Compound; Space group; Case; Method; Remark; Result
YGe₂TaO₈; #119; -; r2SCAN+D3(BJ); -; calculated smallest direct gap 4.458 eV
AgIr₇; #123; -; SevenNet-0 (machine-learned potential); -; mean atomic volume 15 Å³/atom
MnCo₂AgN; #123; -; r²SCAN; -; mean atomic volume 12 Å³/atom
LiSnGaF₆; #149; -; mBEEF; -; m_e* 0.67 mₑ
Sc₃InN₄; #139; under 1.5 GPa; r²SCAN; without LO-TO splitting; highest optical phonon frequency at Γ 536 cm^-1
LaInAlGe₂; #156; -; r²SCAN; -; "basal-plane ρ_e-ph at 300 K 28.37 μΩ-cm; c-axis resistivity due to electron-phonon scattering at 300 K 267.3 μΩ-cm; EPC constant λ 0.479; electronic mean free path at T = 300 K 5.372 nm"
Ca₂Sc₂O₅; #123; -; HSE; -; calculated energy gap 3.8 eV
Pt2Ge; P63/mmc; -; r2SCAN+rVV10; -; mean atomic volume 15 Å³/atom
Ti₂Ag; #139; -; HSE; -; mean atomic volume 17 Å³/atom
TaVNbRu; #99; keeping the TaVMoRu lattice; GGA-PBEsol; without LO-TO splitting; highest optical phonon frequency at Γ 299 cm^-1
Cu3Au-type TiPt₃; -; -; MEAM (force field); without LO-TO splitting; highest optical phonon frequency at Γ 304 cm^-1
Ge₂SeTe; #122; -; r²SCAN; -; calculated energy gap 0.0 eV